Calculated properties

| Formula | Space group | Case | Functional | Remark | Result |
|---|---|---|---|---|---|
| quartz (SiO2) | P3_221, trigonal | magnesium at the silicon position complexed with boron at the silicon position, ground-state structure at each charge state q | DD-r2SCAN | the supercell may bias an open shell's anisotropy; not checked against measurements | rate of change of formation energy with (001) in-plane biaxial tensile strain at charge 0 -3 meV/%; dE_f/dε for uniaxial stress ∥ [100] (ε > 0 in tension, q = 0, min. over orientations) -49 meV/%; maximum ∂E_form/∂ε over orientations, uniaxial tension along [100] with lateral relaxation, charge state 0 55 meV/% |
| Si(100)-(2×1):H with one H per dimer atom | - | etch step (*Si)2(*SiH)SiH + H(g) → (*Si)2SiH2 + *SiH (H• breaking the Si-Si dimer bond; doped with P; P in place of a subsurface Si, two bonds from the site), 1.18 nm² surface cell | RPBE//r2SCAN+rVV10 | not checked against measurements; a state is metallic, and so sensitive to the k-mesh | energy change on forming the product from the separated reactants at the most favourable site identified -1.82 eV |
| S vacancy with added N near the interface of amorphous HfO2 on monolayer WS2 | - | interface 1, 1.5 Å deep in the monolayer WS2 | r2SCAN+rVV10 | one site in one model; one charge is only metastable; the same calculation in HSE06 missed its lab check | Et − EV (+1/0, ML WS2) -0.01 eV |
| 4H-SiC | - | silicon antisite on the carbon site complexed with magnesium at the silicon position, 4H polytype, charge +1, spin 1/2, on the hexagonal site of Si and the quasi-cubic site of C, about Cs symmetry, nucleus: Si with 3 C at 1.86 to 1.89 Å and 1 Si at 2.47 Å, 2.47 Å from the atom with the most spin, mean of 2 alike | HSE06 hybrid DFT | this charge is never the stable one | N↑ − N↓ in the atom's Voronoi cell 0.165 electrons; PAW-sphere s spin population of the atom 0.013 electrons; integrated p spin density inside the atomic PAW sphere 0.067 electrons; atomic d spin population ρd (PAW sphere) 0.009 electrons |
| HCO adsorbed on Ru(10-15) precovered with 1.8 acac per nm² | - | 1.69 nm² cell, acac: acetylacetonate | optB88-vdW//rev-vdW-DF2 | the same calculation in rev-vdW-DF2 missed its lab check on clean surfaces; the clean surface's cell may differ in width | ΔE_ads relative to the clean surface (positive = weaker adsorption) -0.11 eV |
| unpassivated Cu2O(111) surface | - | etch step *Cu + *OH + HBr(g) → *Cu-Br + H2O(g) (HBr turning OH into H2O; once the site has reacted with 1 HBr), 1.24 nm² surface cell | RPBE//r2SCAN+rVV10 | not checked against measurements; the surface is metastable, as it has a lower form | binding energy of the reactant to the surface (negative if bound) -0.27 eV; energy of reaction for infinitely separated reactants and products -1.27 eV; reaction energy from separated reactants to adsorbed products -1.45 eV; desorption energy of the gas-phase product 0.17 eV |
| single W atom inserted into an amorphous SiCN:H network with 39 at.% H | - | net charge 0, mean of per-cell minimum-energy sites | r2SCAN meta-GGA | not checked against measurements; the glass is a bond-switching model; the glass settled further in some cells | solution energy referenced to bulk W 3.46 eV; insertion energy relative to an isolated W atom -4.47 eV |
| reactant complex (RC) for the ligand-exchange reaction NiCl2 + Al(C2H5)3 → Ni(C2H5)Cl + Al(C2H5)2Cl in the gas phase | - | total spin 1 | PBE0-D3(BJ)//ωB97X-D3(BJ) | not checked against measurements | enthalpy relative to the separated reactants at 298 K -39.4 kJ/mol |
| aqueous-phase scission of the silicon–oxygen bond in SiF3-OSi(OH)3 (a molecular model for SiO2) by H3PO4 | - | 2 additional explicit H₂O, etchant at 1 mol L⁻¹, associative reaction path | ωB97M-V/SMD//B3LYP-D4 | this method missed its lab check; a lower path may exist | gas-phase electronic contribution to the activation free energy at 25 °C -41.9 kJ/mol; implicit solvation contribution to the free energy barrier at 25 °C 24.0 kJ/mol; ZPE correction to the activation free energy at 25 °C 0.8 kJ/mol; thermal enthalpy correction to ΔG‡ (excluding ZPE) at 25 °C -5.9 kJ/mol; entropy correction (-TΔS) to the Gibbs activation energy at 25 °C 69.6 kJ/mol |
| F at an interstitial site in amorphous Ga-Zn oxide (Ga:Zn = 1:2 at. ratio) | - | charge: -1, species: fluoride, F neighbors: Zn 1.91 Å, Zn 2.11 Å, Zn 2.32 Å | r2SCAN meta-GGA | a learned potential made the glass | highest harmonic wavenumber of the defect with the host atoms frozen 444 cm-1; net charge on that F (Bader partitioning) -0.80 e |
| hexagonal La2O3 | P-3m1 | Y on La's site, charge -1, spin 1/2, about Cs symmetry | PBEsol on HSE06 geometries | the defect's images may have set the spin's place | combined contribution of all lanthanum atoms to the net spin magnetisation 0.50 electrons; combined contribution of all oxygen atoms to the net spin magnetisation 0.44 electrons; combined contribution of all yttrium atoms to the net spin magnetisation 0.06 electrons |
| clean silicon (001) surface with a 2×1 reconstruction | - | reaction PH3(g) → PH2* + H* (dissociative adsorption) at neighbouring atoms of two dimers in one row (bare Ge and bare Ge), 2.36 nm² surface cell | transition-state theory on RPBE//r2SCAN+rVV10 | r2SCAN+rVV10 missed its lab check on barriers; a state with two lone dangling bonds may have a lower, spin-polarized form; the adsorbed state is at another site | log10 of the rate constant in s⁻¹ from the adsorbed state at 400 °C 6.4; log10 of the rate constant in s⁻¹ from the adsorbed state at 600 °C 7.8; log10 of the rate constant in s⁻¹ from the adsorbed state at 800 °C 8.7; log10 of the rate constant in s⁻¹ from the adsorbed state at 1000 °C 9.3 |